InGa2As3 (space group Imm2), at 1 GPa by r2SCAN -> computed bandgap energy 0.62 eV
elemental tin (Sn) (space group Pm-3m), initially R-3m by r2SCAN+D3(BJ) -> computed bandgap energy 0.00 eV; vs observed: Sn (α (gray tin), Fd-3m): band gap = 0.0 eV (zero-gap)
Cu3Au-type TaIr3 by optB88-vdW -> computed bandgap energy 0.00 eV
ordered In0.5Al1.5O3 (space group R3) by PBE+D3 -> computed bandgap energy 3.72 eV
Ca2MgH4P2O10 (space group P-1), +2% biaxial strain in the (001) plane by PBE0@PBE -> computed bandgap energy 8.11 eV
HgMgSeTe (space group P4/mmm) by r2SCAN -> computed bandgap energy 0.00 eV
ordered MgS0.5Se0.5 (space group P-4m2), uniaxial ε_[001] = +1.6%, ε⊥ = 0 by PBE0 -> computed bandgap energy 4.44 eV
K2NCl (space group P-6m2) by LDA -> computed bandgap energy 0.00 eV